Calculated properties

At the DFT-HSE06 level, In₄AlP₄Sb in No. 119 (remark: doubtful: it includes the strain energy of another functional's geometry) shows an E_form of -0.3 eV atom⁻¹.
At the DFT-PBEsol level, neutral Bi on the S site (3-fold site) in MnBiS₂Br in No. 12 (supercell size: 30 atoms) (remark: not the ground state) shows a M_tot per cell of 29 μB and a highest spin moment of any atom of 4.316 μB.
According to HSE06+D3(BJ), Ge incorporated on the N sublattice in PNF₂ in No. 36 (1 out of 8) has a calculated electronic gap between occupied and empty levels of 1.997 eV, a M_tot per cell of 1 μB and a highest spin moment of any atom of 0.296 μB.
At the DFT-PBEsol level, Be₄Si₃GeP₂Sb₂As₄ in No. 1 shows an alloy formation enthalpy from the P1 parent compounds Be₂Ge₂PSbAs₂ and Be₂Si₂PSbAs₂ of -1.424 meV atom⁻¹.